Computed values

cubic TiIrCuIn (F-43m), (111) in-plane biaxial strain of +0.8%
functional: MACE-MPA-0 (machine-learned potential)
strain-induced change in total energy: 1.544 meV per atom
direction-averaged in-plane stress σip (positive for tension): 1.954 GPa

HfNi4S4 (I-42m), +0.5% biaxial strain in the (110) plane
functional: PET-MAD-S 1.6 (machine-learned potential)
strain-induced change in total energy: 0.335 meV per atom
direction-averaged in-plane stress σip (positive for tension): 0.693 GPa

rhombohedral P (R-3m), [0001] axis strained uniaxially by -1.2%
functional: DFT-LDA
strain-induced change in total energy: 0.304 meV per atom
σ_uniaxial (tensile > 0): -0.379 GPa

tetragonal Al3B2Sb5 (I-4m2), (001) in-plane biaxial strain of -1.5%
functional: PET-MAD-S 1.6+D3(BJ) (machine-learned potential)
strain-induced change in total energy: 3.977 meV per atom
direction-averaged in-plane stress σip (positive for tension): -1.778 GPa

tetragonal Ni12AlP3 (P4/mmm), (100) in-plane biaxial strain of +1.6%
functional: PET-MAD-S 1.6 (machine-learned potential)
strain-induced change in total energy: 4.770 meV per atom
direction-averaged in-plane stress σip (positive for tension): 4.353 GPa

monoclinic BaCdTiSe4 (P21/m), +2% biaxial (100) strain at constant perpendicular cell length
functional: MACE-MPA-0 (machine-learned potential)
remark: doubtful: it relaxed to a cell whose proportions differ from the given one's by over 8%
strain-induced change in total energy: 1.651 meV per atom
direction-averaged in-plane stress σip (positive for tension): 0.372 GPa

trigonal ordered WSe1.25Te0.75 (P3m1), (0001) in-plane biaxial strain of +2%
functional: DFT-LDA
strain-induced change in total energy: 10.60 meV per atom
direction-averaged in-plane stress σip (positive for tension): 3.895 GPa

Ti6CrSb2 (Amm2), +2% uniaxial strain along [001]
functional: MACE-MPA-0 (machine-learned potential)
remark: doubtful: it relaxed to a cell whose proportions differ from the given one's by over 8%
strain-induced change in total energy: 2.032 meV per atom
σ_uniaxial (tensile > 0): 1.857 GPa

rhombohedral MgZn6Se5Te2 (R3m), (0001) in-plane biaxial strain of +0.8%
functional: DFT (PBEsol)
strain-induced change in total energy: 0.932 meV per atom
direction-averaged in-plane stress σip (positive for tension): 0.862 GPa

cubic BaCuTiH6 (F-43m), [111] axis strained uniaxially by -1%
functional: PET-OMat-S (machine-learned potential)
strain-induced change in total energy: 0.299 meV per atom
σ_uniaxial (tensile > 0): -0.706 GPa

Ba3SrNb2O9 (P-3m1), +2.25% shear strain between [0001] and [11-20]
functional: PET-MAD-S 1.6 (machine-learned potential)
strain-induced change in total energy: 1.394 meV per atom
σ_shear: 1.291 GPa

Heusler MnCo2Sn, [110] axis strained uniaxially by +1%
functional: PET-OMat-S (machine-learned potential)
strain-induced change in total energy: 0.892 meV per atom
σ_uniaxial (tensile > 0): 2.144 GPa

hexagonal CaCo3CuB (P6/mmm), (0001) in-plane biaxial strain of +1.5%
functional: PET-OMat-S (machine-learned potential)
strain-induced change in total energy: 2.970 meV per atom
direction-averaged in-plane stress σip (positive for tension): 2.431 GPa

rhombohedral CaPd4O8 (R-3m), +3% biaxial (0001) strain at constant perpendicular cell length
functional: DFT-LDA
strain-induced change in total energy: 22.04 meV per atom
direction-averaged in-plane stress σip (positive for tension): 8.277 GPa

orthorhombic ZnSnSCl2 (Cmcm), uniaxial [001] strain of +1.6%, laterally clamped
functional: rev-vdW-DF2
strain-induced change in total energy: 1.010 meV per atom
σ_uniaxial (tensile > 0): 0.973 GPa

TiCo4Pt (F-43m), -1.5% biaxial strain in the (111) plane
functional: DFT (PBEsol)
strain-induced change in total energy: 6.342 meV per atom
direction-averaged in-plane stress σip (positive for tension): -5.763 GPa